DFT results

crystal & symmetry & functional & remark & net moment [μB/atom] \\
\hline
InGeTe3 & P-31m & r2SCAN & - & 0.00 \\
Zn2BeO3 & Imm2 & r2SCAN & - & 0.00 \\
ThCr2Si2-type BaCo2As2 & I4/mmm & r2SCAN & - & 0.00 \\
Ba2YMn3O7 & Pmmm & PBEsol & - & 0.00 \\
CoV2Se4 & C2/m & r2SCAN & the magnetic order is undecided & 0.00 \\
BaSrTa2O7 & Immm & HSE06 & - & 0.00 \\
V2Al & Fmmm & r2SCAN & the magnetic order is undecided & 0.00 \\
ScZr3 & Pm-3m & r2SCAN+rVV10 & - & 0.00 \\
SrSn3S4 & R-3m & HSEsol & - & 0.00 \\
Sr3Sc(BO3)3 & R-3 & r2SCAN & - & 0.00 \\
Sm2TlTe & Fm-3m & HSE06 & 4f moments left out & 0.00 \\
SrNi5As3 & Cmcm & r2SCAN & - & 0.00 \\
monoclinic Sr2CaWO6 & - & r2SCAN+rVV10 & - & 0.00 \\
LiFeP & P4/nmm & PBEsol & - & 0.00 \\
hibonite (CaAl12O19) & - & r2SCAN+rVV10 & - & 0.00 \\
ZnAl2GeN4 & Pmn2_1 & HSE06 & - & 0.00 \\